Simulation summary

crystal & symmetry & theory & remark & energy of formation [eV/atom] \\
\hline
ordered Zr$_{0.5}$Ti$_{0.5}$Si$_2$ & Amm2 & HSE06 & doubtful: it includes the strain energy of another functional's geometry & -0.6 \\
LuInGa$_2$N$_4$ & I$\bar{4}$ & r²SCAN+D3(BJ)-ATM & - & -0.8 \\
AgCdPO$_4$ & I$\bar{4}$ & MACE-MPA-0+D3(BJ) (machine-learned potential) & - & -1.7 \\
Ni$_2$CuGa & I4/mmm & PET-OMat-S (machine-learned potential) & - & -0.3 \\
MgHgZn$_3$S$_3$Te$_2$ & Cm & PBEsol & - & -0.6 \\
NaCaSeCl & R3m & LDA & - & -1.9 \\
tungsten diboride (WB$_2$) & Pmmn & RPA@r²SCAN & - & -0.3 \\
Pt7Ga & Fm-3m & r²SCAN+SOC & - & -0.2 \\
Hf$_2$SnS$_2$Se$_4$ & P3m1 & PET-OMAD-S+D3(BJ) (machine-learned potential) & - & -1.1 \\
CsRbV$_2$N$_4$ & F$\bar{4}$3m & SevenNet-0 (machine-learned potential) & - & -0.8 \\
InNiSn & P4$_2$/mmc & AM05 & doubtful: it includes the strain energy of another functional's geometry & -0.1 \\
Ca$_4$Se$_2$BrCl$_3$ & Cm & PET-OMAD-S+D3(BJ) (machine-learned potential) & - & -2.3 \\
Ba2LuTaO6 & Fm-3m & BEEF-vdW & - & -3.3 \\
Y$_6$AsPSe$_4$ & C2/m & N12 & - & -1.7 \\
Y$_6$Zn$_3$AlGa$_2$ & Immm & r2SCAN & - & -0.5 \\
TiMnAu$_4$ & C2/m & LDA & doubtful: it includes the strain energy of another functional's geometry & -0.2 \\